First-principles data

With GGA-PBE, we obtain for a neutral Si-on-Pt antisite in monoclinic Pd2PtTiSi4 (Pm, No. 6) (supercell size: 32 atoms, reference: pure elements) (remark: doubtful: it includes the strain energy of another functional's geometry) a formation enthalpy of 2.5 eV.
With LAK, we obtain for the neutral N interstitial in tetragonal Al6TaTi (P4/mmm, No. 123) (supercell size: 32 atoms, reference: pure elements) (remark: doubtful: it includes the strain energy of another functional's geometry) a formation enthalpy of 0.1 eV.
Calculations on a neutral Th-site vacancy in tetragonal AgThPO (P4/nmm, No. 129) (supercell size: 32 atoms, reference: pure elements) with r²SCAN+SOC (remark: doubtful: it includes the strain energy of another functional's geometry) yield a formation enthalpy of 8.1 eV.
Calculations on a neutral native Ga interstitial in trigonal GaLiSSe (P3m1, No. 156) (supercell size: 36 atoms, reference: pure elements) with GGA-PBEsol (remark: doubtful: it includes the strain energy of another functional's geometry) yield a formation enthalpy of 1.2 eV.
With WC, we obtain for a neutral Si-site vacancy (site 1 of 2) in tetragonal LuSi2TaO8 (I-4, No. 82) (supercell size: 24 atoms, reference: pure elements) (remark: doubtful: it includes the strain energy of another functional's geometry) a formation enthalpy of 13.0 eV.
With LDA, we obtain for a neutral Mo-site vacancy in hexagonal ordered W0.5Mo0.5Se2 (P-6m2, No. 187) (24-atom supercell at -1.6% equibiaxial strain parallel to (0001), pure elements as reservoirs) (remark: doubtful: it includes the strain energy of another functional's geometry) a formation enthalpy of 5.3 eV.
With GGA-PBE, we obtain for a neutral Hg-site vacancy (next to 1 Se and 3 Te) in trigonal Hg2CdSeTe2 (P3m1, No. 156) (supercell size: 24 atoms, reference: pure elements) (remark: doubtful: it includes the strain energy of another functional's geometry) a formation enthalpy of 0.9 eV.
Calculations on a neutral Y-on-Sc antisite in triclinic ScYO3 (P-1, No. 2) (supercell size: 30 atoms, reference: pure elements) with GGA-PBEsol (remark: doubtful: it relaxed to a cell whose proportions differ from the given one's by over 8%) yield a formation enthalpy of 0.0 eV.
With GGA-PBEsol, we obtain for a neutral native Mg interstitial in rhombohedral MgGaInO4 (R3m, No. 160) (supercell size: 28 atoms, reference: pure elements) a formation enthalpy of 2.3 eV.
With MACE-MPA-0 (machine-learned potential), we obtain for a neutral O interstitial in Ge2PbC3 (P3m1) (24-atom cell, from the pure elements) (remark: doubtful: it relaxed to a cell whose proportions differ from the given one's by over 8%) a formation enthalpy of -1.5 eV.
With GGA-PBEsol, we obtain for a neutral Ga-site vacancy in cubic Ga3Lu (Pm-3m, No. 221) (in the gallium-rich limit, using a cell of 32 atoms) (remark: doubtful) a formation enthalpy of 1.2 eV.
Calculations on a neutral O-site vacancy (next to 1 Ge and 2 Sn) in orthorhombic ordered Sn0.5Ge0.5O2 (Pnc2, No. 30) (supercell size: 24 atoms, reference: pure elements) with MACE-MPA-0 (machine-learned potential) yield a formation enthalpy of 3.9 eV.
Calculations on a neutral Ge-site vacancy in monoclinic ordered Ge0.5Si0.5O2 (P21/c, No. 14) (supercell size: 36 atoms, reference: pure elements) with PET-OMat-S (machine-learned potential) yield a formation enthalpy of 10.6 eV.
With r²SCAN, we obtain for a neutral Si-on-Mg antisite in cubic SnMg4SiO8 (F-43m, No. 216) (supercell size: 28 atoms, reference: pure elements) (remark: doubtful) a formation enthalpy of 4.8 eV.
With PBE+D3(BJ), we obtain for a neutral Te-on-S antisite (site 1 of 4) in TiMo3S4Te4 (P3m1) (36-atom cell, from the pure elements) a formation enthalpy of 0.7 eV.
Calculations on a neutral W-site vacancy (site 1 of 2) in orthorhombic ordered W0.75Mo0.25Si2 (Pmmm, No. 47) (supercell size: 24 atoms, reference: pure elements) with GGA-PBEsol (remark: doubtful: it includes the strain energy of another functional's geometry) yield a formation enthalpy of 3.5 eV.
Calculations on a neutral Al-site vacancy in cubic AlF3 (Pm-3m, No. 221) (in the aluminum-rich limit, using a cell of 32 atoms) with MACE-MPA-0 (machine-learned potential) yield a formation enthalpy of 17.3 eV.
With PBE+D3(BJ), we obtain for a neutral P vacancy (next to 2 Al and 2 Ga) in Ga4AlP3As2 (Cm) (30-atom cell, from the pure elements) (remark: doubtful: it includes the strain energy of another functional's geometry) a formation enthalpy of 3.9 eV.
Calculations on a neutral O vacancy in stishovite (SiO2) (P42/mnm) (24-atom cell, Si-rich) with PBE+D4 yield a formation enthalpy of 2.4 eV.
With vdW-DF-cx, we obtain for the neutral O interstitial in orthorhombic HfSiC2 (Cmc21, No. 36) ((10-10) biaxial strain ε = +1.5% (indexed on the ordered crystal's axes), 32 atoms per cell, elemental reference states) (remark: doubtful: it includes the strain energy of another functional's geometry) a formation enthalpy of -2.1 eV.
With GGA-PBEsol, we obtain for a neutral Li-on-Na antisite in rhombohedral Nb2LiNaO6 (R3, No. 146) (supercell size: 40 atoms, reference: pure elements) a formation enthalpy of -0.3 eV.
With GGA-PBE, we obtain for a neutral Al-on-Ga antisite (4-fold site) in monoclinic AlGaO3 (Cm, No. 8) (supercell size: 30 atoms, reference: pure elements) a formation enthalpy of -2.9 eV.
With r²SCAN, we obtain for a neutral O-site vacancy (3-fold site) in orthorhombic HfO2 (Pca21, No. 29) (in the oxygen-rich limit, using a cell of 24 atoms) (remark: doubtful) a formation enthalpy of 6.9 eV.
Calculations on the neutral Li interstitial in beta-GaS (P63/mmc, No. 194) (in the gallium-rich limit, using a cell of 32 atoms) with SevenNet-l3i5+D3(BJ) (machine-learned potential) yield a formation enthalpy of -1.9 eV.